Simulation summary

Calculations on Dion–Jacobson rubidium lanthanum tantalate with DFT (r2SCAN) yield a ΔE(VB1–VB2) of 0.00 eV. Calculations on Cl3Cs2O2Rb5 [I4/mmm] with r2SCAN+rVV10 yield a ΔE(VB1–VB2) of 0.00 eV. With r2SCAN+rVV10, we obtain for F2O5Rb12 [C2/m] a ΔE(VB1–VB2) of 0.01 eV. With r2SCAN+rVV10, we obtain for AgAsBaSe3 [C2/m] a ΔE(VB1–VB2) of 0.55 eV. Calculations on Br3ClH2Sc2 [P3m1] with r2SCAN+rVV10 yield a ΔE(VB1–VB2) of 0.37 eV. Calculations on Cl6Mg2Sn [P-31m] with r2SCAN+rVV10 yield a ΔE(VB1–VB2) of 1.25 eV. Calculations on Br4HgSnTl2 [C2/m] with r2SCAN+rVV10 yield a ΔE(VB1–VB2) of 0.61 eV. Calculations on Bi2O3 [P63mc] with DFT (r2SCAN) yield a ΔE(VB1–VB2) of 0.14 eV. Calculations on Cl10PTa [P-1] with r2SCAN+rVV10 yield a ΔE(VB1–VB2) of 0.00 eV. With r2SCAN+rVV10, we obtain for C11H9N5OS [P-1] a ΔE(VB1–VB2) of 0.00 eV. Calculations on Nd2Te6Tl3Y [C2/m] with r2SCAN+rVV10 yield a ΔE(VB1–VB2) of 0.90 eV. Calculations on CdP6N12H4 [Cmce] with DFT (r2SCAN) yield a ΔE(VB1–VB2) of 0.00 eV. Calculations on FrO3Pd2 [R-3m] with DFT (r2SCAN) yield a ΔE(VB1–VB2) of 0.00 eV. Calculations on CeO6Tl2U [Fm-3m] with DFT (r2SCAN) yield a ΔE(VB1–VB2) of 0.47 eV. Calculations on C14H12N4O4 [P-1] with r2SCAN+rVV10 yield a ΔE(VB1–VB2) of 0.07 eV. With DFT (r2SCAN), we obtain for AuO3Y [P21/m] a ΔE(VB1–VB2) of 0.44 eV. With DFT (r2SCAN), we obtain for Cd3Li2O12Se4 [P-1] a ΔE(VB1–VB2) of 0.23 eV. Calculations on BiTaO4 [Pnna] with DFT (r2SCAN) yield a ΔE(VB1–VB2) of 0.00 eV. Calculations on CuK2NbS4 [Fddd] with r2SCAN+rVV10 yield a ΔE(VB1–VB2) of 0.00 eV. With DFT (r2SCAN), we obtain for KO12P3Sn2 [R-3c] a ΔE(VB1–VB2) of 0.05 eV. Calculations on ClPZn2 [I-42d] with DFT (r2SCAN) yield a ΔE(VB1–VB2) of 0.00 eV. Calculations on double perovskite calcium orthotellurate with DFT (r2SCAN) yield a ΔE(VB1–VB2) of 0.00 eV. Calculations on Cs2NiF6 [Fm-3m] with r2SCAN+U yield a ΔE(VB1–VB2) of 0.00 eV. Calculations on BaBiHMg [P3m1] with r2SCAN+rVV10 yield a ΔE(VB1–VB2) of 0.05 eV. Calculations on Ag2S4ScY [P2/m] with DFT (r2SCAN) yield a ΔE(VB1–VB2) of 0.16 eV. With DFT (r2SCAN), we obtain for BeH4KNa [P63] a ΔE(VB1–VB2) of 0.00 eV. Calculations on Ca4GeI4 [C2/m] with r2SCAN+rVV10 yield a ΔE(VB1–VB2) of 0.72 eV. Calculations on O5Sn2Zn [Cmcm] with DFT (r2SCAN) yield a ΔE(VB1–VB2) of 0.58 eV. Calculations on LiGeTe2 [P-1] with r2SCAN+rVV10 yield a ΔE(VB1–VB2) of 0.03 eV. Calculations on O8PbSnV2 [C2/m] with DFT (r2SCAN) yield a ΔE(VB1–VB2) of 0.27 eV. Calculations on AsO4Ta [Pc] with DFT (r2SCAN) yield a ΔE(VB1–VB2) of 0.56 eV. With DFT (r2SCAN), we obtain for Pb4(BO3)2(SO4) [P21/c] a ΔE(VB1–VB2) of 0.00 eV.